First-principles data

## CdGa2GeAs4 (I-42m)
DFT-LDA results
volume per atom: 23 A^3/atom

## Ga4AsBi3 (I-42m)
SevenNet-0 (machine-learned potential) results
lowest zone-centre optic mode frequency (negative when imaginary): 48.38 cm-1

## CaMgAu2 (C2/m)
r²SCAN+D3(BJ) results
volume per atom: 21 A^3/atom

## PbSn2Se2Te (P3m1)
rev-vdW-DF2 results
remark: doubtful: the gap is so narrow that the bands may be crossed or inverted
calculated minimum direct band gap: 0.069 eV

## YAg2Si2 (Fmmm)
HSEsol results
volume per atom: 18 A^3/atom

## Sc2SbS (R-3m)
PET-OMat-S (machine-learned potential) results
remark: without LO-TO splitting
highest Γ-point phonon frequency: 282 cm-1

## Na2Li2HfO4 (C2/m)
HSE results
calculated minimum direct band gap: 4.901 eV

## TiTaAgC (R3m)
r²SCAN results
remark: doubtful
ρ(300 K): 43 micro-ohm cm

## RbClF2 (R-3m)
PET-MAD-S 1.6 (machine-learned potential) results
remark: without LO-TO splitting
highest Γ-point phonon frequency: 453 cm-1

## KBr2 (C2/m), biaxial ε_∥ = +4.5%, (100) plane
GGA-PBEsol results
remark: without LO-TO splitting
highest Γ-point phonon frequency: 209 cm-1

## spinel ZnV2O4
r²SCAN results
remark: not the ground state; doubtful: the run may have ended in a false, metastable or unconverged electronic or spin state
lowest zone-centre optic mode frequency (negative when imaginary): -1205 cm-1

## InBiSb2Se2Te4 (Pm)
HSE06+D3(BJ) results
remark: doubtful: it includes the strain energy of another functional's geometry
ΔH_f: -0.3 eV per atom